* orthorhombic PbZnCu2S2Se2 [Fmm2], in the Cu2ZnGeS2Se2 lattice: r²SCAN ⟨d_NN⟩ 2.293 Å, average Pb-site bond length (4 nearest neighbors) 2.580 Å
* cubic GaAlY6CN [F-43m]: WC density of states within about 0.4 eV of the Fermi energy 0.321 states/eV per atom